When electrons in Ag5LaF8 in I-4m2 is calculated with HSE06 + spin-orbit coupling, the Seebeck coefficient at room temperature and a carrier concentration of 1e+18 cm⁻³ is -416 μV K⁻¹, the Seebeck coefficient at room temperature and a carrier concentration of 1e+19 cm⁻³ is -224 μV K⁻¹ and the Seebeck coefficient at room temperature and a carrier concentration of 1e+20 cm⁻³ is -74 μV K⁻¹.
When holes in BaCaTe4 in P4/nbm is calculated with r2SCAN + spin-orbit coupling (remark: The undoped crystal's own electrons and holes change the coefficient by 10 μV/K or more up to 10¹⁹ per cm³ at 600 K and up to 10¹⁹ at 900 K, and the second set's often at heavier doping and lower temperature too. Those values, of which some even have their sign reversed, hang on the gap, and on giving electrons and holes the same relaxation time. r2SCAN usually makes a gap too narrow. HSE06 gives these bands a gap of 0.80 eV), the Seebeck coefficient at room temperature and a carrier concentration of 1e+18 cm⁻³ is 405 μV K⁻¹, the Seebeck coefficient at room temperature and a carrier concentration of 1e+19 cm⁻³ is 215 μV K⁻¹ and the Seebeck coefficient at room temperature and a carrier concentration of 1e+20 cm⁻³ is 74 μV K⁻¹.
We ran r2SCAN + spin-orbit coupling on holes in double perovskite cesium sodium lanthanum chloride and found that its Seebeck coefficient at room temperature and a carrier concentration of 1e+18 cm⁻³ is 752 μV K⁻¹, its Seebeck coefficient at room temperature and a carrier concentration of 1e+19 cm⁻³ is 554 μV K⁻¹, its Seebeck coefficient at room temperature and a carrier concentration of 1e+20 cm⁻³ is 357 μV K⁻¹ and its Seebeck coefficient at room temperature and a carrier concentration of 1e+21 cm⁻³ is 164 μV K⁻¹.
We ran r2SCAN + spin-orbit coupling on holes in Sb3AsS6 in Pmc2_1 (remark: The undoped crystal's own electrons and holes change the coefficient by 10 μV/K or more up to 10¹⁸ per cm³ at 900 K, and the second set's often at heavier doping and lower temperature too. Those values hang on the gap, and on giving electrons and holes the same relaxation time. r2SCAN usually makes a gap too narrow. HSE06 gives these bands a gap of 1.42 eV) and found that its Seebeck coefficient at room temperature and a carrier concentration of 1e+18 cm⁻³ is 631 μV K⁻¹, its Seebeck coefficient at room temperature and a carrier concentration of 1e+19 cm⁻³ is 433 μV K⁻¹, its Seebeck coefficient at room temperature and a carrier concentration of 1e+20 cm⁻³ is 237 μV K⁻¹ and its Seebeck coefficient at room temperature and a carrier concentration of 1e+21 cm⁻³ is 55 μV K⁻¹.
When holes in BiInSe2 in C2/m is calculated with HSE06 + spin-orbit coupling, the Seebeck coefficient at room temperature and a carrier concentration of 1e+18 cm⁻³ is 21 μV K⁻¹, the Seebeck coefficient at room temperature and a carrier concentration of 1e+19 cm⁻³ is 22 μV K⁻¹, the Seebeck coefficient at room temperature and a carrier concentration of 1e+20 cm⁻³ is 25 μV K⁻¹ and the Seebeck coefficient at room temperature and a carrier concentration of 1e+21 cm⁻³ is 7 μV K⁻¹.
When holes in zinc gallium telluride (ZnGa2Te4) in P-42m is calculated with r2SCAN + spin-orbit coupling (remark: The undoped crystal's own electrons and holes change the coefficient by 10 μV/K or more up to 10¹⁸ per cm³ at 900 K, and the second set's often at heavier doping and lower temperature too. Those values hang on the gap, and on giving electrons and holes the same relaxation time. r2SCAN usually makes a gap too narrow. HSE06 gives these bands a gap of 1.08 eV), the Seebeck coefficient at room temperature and a carrier concentration of 1e+18 cm⁻³ is 461 μV K⁻¹, the Seebeck coefficient at room temperature and a carrier concentration of 1e+19 cm⁻³ is 276 μV K⁻¹, the Seebeck coefficient at room temperature and a carrier concentration of 1e+20 cm⁻³ is 128 μV K⁻¹ and the Seebeck coefficient at room temperature and a carrier concentration of 1e+21 cm⁻³ is 40 μV K⁻¹.
We ran r2SCAN + spin-orbit coupling on electrons in HfRuIrAl in F-43m (remark: The undoped crystal's own electrons and holes change the coefficient by 10 μV/K or more up to 10¹⁹ per cm³ at 300 K, up to 10²⁰ at 600 K and up to 10²⁰ at 900 K, and the second set's often at heavier doping and lower temperature too. Those values hang on the gap, and on giving electrons and holes the same relaxation time. HSE06 gives these bands a gap of 0.49 eV) and found that its Seebeck coefficient at room temperature and a carrier concentration of 1e+18 cm⁻³ is -33 μV K⁻¹, its Seebeck coefficient at room temperature and a carrier concentration of 1e+19 cm⁻³ is -221 μV K⁻¹, its Seebeck coefficient at room temperature and a carrier concentration of 1e+20 cm⁻³ is -204 μV K⁻¹ and its Seebeck coefficient at room temperature and a carrier concentration of 1e+21 cm⁻³ is -53 μV K⁻¹.
We ran r2SCAN + spin-orbit coupling on electrons in SrH4P2O6 in P-1 and found that its Seebeck coefficient at room temperature and a carrier concentration of 1e+18 cm⁻³ is -694 μV K⁻¹, its Seebeck coefficient at room temperature and a carrier concentration of 1e+19 cm⁻³ is -496 μV K⁻¹, its Seebeck coefficient at room temperature and a carrier concentration of 1e+20 cm⁻³ is -300 μV K⁻¹ and its Seebeck coefficient at room temperature and a carrier concentration of 1e+21 cm⁻³ is -125 μV K⁻¹.
We ran r2SCAN + spin-orbit coupling on electrons in Pb2(C2O4)Cl2 in C2/m and found that its Seebeck coefficient at room temperature and a carrier concentration of 1e+18 cm⁻³ is -688 μV K⁻¹, its Seebeck coefficient at room temperature and a carrier concentration of 1e+19 cm⁻³ is -490 μV K⁻¹, its Seebeck coefficient at room temperature and a carrier concentration of 1e+20 cm⁻³ is -295 μV K⁻¹ and its Seebeck coefficient at room temperature and a carrier concentration of 1e+21 cm⁻³ is -118 μV K⁻¹.
We ran HSE06 + spin-orbit coupling on electrons in ZnSrAs2O7 in P2_1/c and found that its Seebeck coefficient at room temperature and a carrier concentration of 1e+18 cm⁻³ is -386 μV K⁻¹, its Seebeck coefficient at room temperature and a carrier concentration of 1e+19 cm⁻³ is -196 μV K⁻¹ and its Seebeck coefficient at room temperature and a carrier concentration of 1e+20 cm⁻³ is -61 μV K⁻¹.
When electrons in MgGe2O5 in C2/c is calculated with HSE06 + spin-orbit coupling, the Seebeck coefficient at room temperature and a carrier concentration of 1e+18 cm⁻³ is -349 μV K⁻¹, the Seebeck coefficient at room temperature and a carrier concentration of 1e+19 cm⁻³ is -164 μV K⁻¹ and the Seebeck coefficient at room temperature and a carrier concentration of 1e+20 cm⁻³ is -46 μV K⁻¹.
We ran HSE06 + spin-orbit coupling on holes in Sr5BaO6 in C2/m and found that its Seebeck coefficient at room temperature and a carrier concentration of 1e+18 cm⁻³ is 704 μV K⁻¹, its Seebeck coefficient at room temperature and a carrier concentration of 1e+19 cm⁻³ is 506 μV K⁻¹, its Seebeck coefficient at room temperature and a carrier concentration of 1e+20 cm⁻³ is 310 μV K⁻¹ and its Seebeck coefficient at room temperature and a carrier concentration of 1e+21 cm⁻³ is 132 μV K⁻¹.
We ran r2SCAN + spin-orbit coupling on holes in Na2HPO3 in P21/c (remark: The holes are so heavy that they may hop rather than move in bands, which the calculation assumes) and found that its Seebeck coefficient at room temperature and a carrier concentration of 1e+18 cm⁻³ is 755 μV K⁻¹, its Seebeck coefficient at room temperature and a carrier concentration of 1e+19 cm⁻³ is 557 μV K⁻¹, its Seebeck coefficient at room temperature and a carrier concentration of 1e+20 cm⁻³ is 360 μV K⁻¹ and its Seebeck coefficient at room temperature and a carrier concentration of 1e+21 cm⁻³ is 176 μV K⁻¹.
When electrons in iridium disulfide (IrS2) in Pnma is calculated with HSE06 + spin-orbit coupling, the Seebeck coefficient at room temperature and a carrier concentration of 1e+18 cm⁻³ is -535 μV K⁻¹, the Seebeck coefficient at room temperature and a carrier concentration of 1e+19 cm⁻³ is -337 μV K⁻¹, the Seebeck coefficient at room temperature and a carrier concentration of 1e+20 cm⁻³ is -147 μV K⁻¹ and the Seebeck coefficient at room temperature and a carrier concentration of 1e+21 cm⁻³ is -75 μV K⁻¹.
We ran HSE06 + spin-orbit coupling on holes in Mo2BiAgO8 in I-4m2 and found that its Seebeck coefficient at room temperature and a carrier concentration of 1e+18 cm⁻³ is 670 μV K⁻¹, its Seebeck coefficient at room temperature and a carrier concentration of 1e+19 cm⁻³ is 472 μV K⁻¹, its Seebeck coefficient at room temperature and a carrier concentration of 1e+20 cm⁻³ is 277 μV K⁻¹ and its Seebeck coefficient at room temperature and a carrier concentration of 1e+21 cm⁻³ is 101 μV K⁻¹.
We ran HSE06 + spin-orbit coupling on electrons in PdSnS in Pca21 and found that its Seebeck coefficient at room temperature and a carrier concentration of 1e+18 cm⁻³ is -407 μV K⁻¹, its Seebeck coefficient at room temperature and a carrier concentration of 1e+19 cm⁻³ is -226 μV K⁻¹, its Seebeck coefficient at room temperature and a carrier concentration of 1e+20 cm⁻³ is -99 μV K⁻¹ and its Seebeck coefficient at room temperature and a carrier concentration of 1e+21 cm⁻³ is -31 μV K⁻¹.